{"formula": "Zr2PdSb3", "sg": "P-4m2", "xc": "LDA", "modulus of rigidity [GPa]": 40, "E [GPa]": 108}
{"formula": "tetragonal CuInSnS4", "sg": "I-4", "xc": "r2SCAN", "modulus of rigidity [GPa]": 20, "E [GPa]": 51}
{"formula": "La3AuSi3", "sg": "Imm2", "xc": "PBEsol", "modulus of rigidity [GPa]": 31, "E [GPa]": 83}
{"formula": "monoclinic Rb2(SH)Br", "sg": "P21/m", "xc": "r²SCAN+rVV10", "modulus of rigidity [GPa]": 6, "E [GPa]": 17}
{"formula": "Sc2MnOs3", "sg": "P63/mmc", "xc": "r2SCAN", "modulus of rigidity [GPa]": 61, "E [GPa]": 165}
{"formula": "monoclinic Hf2Zr2C3", "sg": "C2/m", "xc": "r2SCAN", "modulus of rigidity [GPa]": 135, "E [GPa]": 325}
{"formula": "monoclinic Mg2NbN3", "sg": "C2/c", "xc": "r2SCAN", "modulus of rigidity [GPa]": 76, "E [GPa]": 197}
{"formula": "hexagonal MgNiMn3O8", "sg": "P63mc", "xc": "r²SCAN+U", "modulus of rigidity [GPa]": 72, "E [GPa]": 188}
{"formula": "tetragonal InAlSb2", "sg": "I-42d", "xc": "r²SCAN+rVV10", "modulus of rigidity [GPa]": 27, "E [GPa]": 69}
{"formula": "orthorhombic NaMnAsO4", "sg": "Pnma", "xc": "r²SCAN+rVV10", "modulus of rigidity [GPa]": 39, "E [GPa]": 103}
{"formula": "rhombohedral Sr2Pd3In", "sg": "R-3m", "xc": "r2SCAN", "modulus of rigidity [GPa]": 28, "E [GPa]": 75}
{"formula": "orthorhombic Hf3N2", "sg": "Immm", "xc": "r2SCAN", "modulus of rigidity [GPa]": 114, "E [GPa]": 290}
{"formula": "ThPtSi", "sg": "I41md", "xc": "r2SCAN", "modulus of rigidity [GPa]": 42, "E [GPa]": 115}
{"formula": "orthorhombic Ca2SiO4", "sg": "Imma", "xc": "r²SCAN+rVV10", "modulus of rigidity [GPa]": 66, "E [GPa]": 170, "measured": "Ca2SiO4 (phase not stated): Young's modulus 140 GPa"}
{"formula": "Hf3ZrO8", "sg": "I-42m", "xc": "r²SCAN+rVV10", "modulus of rigidity [GPa]": 74, "E [GPa]": 198}
{"formula": "tetragonal Ba2GeSb4S10", "sg": "P42/mbc", "xc": "r²SCAN+rVV10", "modulus of rigidity [GPa]": 19, "E [GPa]": 45}
{"formula": "triclinic Li3V5O10", "sg": "P1", "xc": "r²SCAN+U", "modulus of rigidity [GPa]": 54, "E [GPa]": 136}
{"formula": "monoclinic Ag2PbO2", "sg": "C2/c", "xc": "r2SCAN", "modulus of rigidity [GPa]": 16, "E [GPa]": 43}
{"formula": "tetragonal TbCoSi", "sg": "P4/nmm", "xc": "r2SCAN", "modulus of rigidity [GPa]": 58, "E [GPa]": 144}
{"formula": "orthorhombic TbCoO3", "xc": "r²SCAN+rVV10", "modulus of rigidity [GPa]": 107, "E [GPa]": 278}
{"formula": "La5Bi3", "sg": "P63/mcm", "xc": "PBEsol", "modulus of rigidity [GPa]": 26, "E [GPa]": 68}
{"formula": "tetragonal CrFe11Si4", "sg": "P4mm", "xc": "r2SCAN", "modulus of rigidity [GPa]": 73, "E [GPa]": 193}
{"formula": "Hf4CoAg", "sg": "F-43m", "xc": "r2SCAN", "modulus of rigidity [GPa]": 46, "E [GPa]": 124}
{"formula": "tetragonal RbBaAg2Te4", "sg": "I4mm", "xc": "r2SCAN", "modulus of rigidity [GPa]": 14, "E [GPa]": 37}